First-principles data

formula  symmetry  system  theory  max. principal κL (100 K, BTE, r2SCAN) [W/mK]  isotopically pure average lattice thermal conductivity at 100 K (r2SCAN, BTE) [W/mK]  r2SCAN BTE 4ph share of heat-carrying phonon scattering at T = 100 K [%]  cutoff MFP giving half of the total lattice thermal conductivity at 100 K by the BTE with the r2SCAN meta-GGA [nm]  lattice thermal conductivity along the a axis at 100 K from the Boltzmann transport equation with r2SCAN [W/mK]  phonon thermal conductivity along b at 100 K from r²SCAN Boltzmann transport calculations [W/mK]
platinum(IV) selenide  Fd-3m  temperature: 100  r2SCAN  97.38  108.00  1.3  1771.2  97.38  97.38